First-principles data

CoNiIn₆ [P4/mmm, no. 123] was studied in DFT (PBEsol), where its average volume per atom equals 20 Å^3/atom.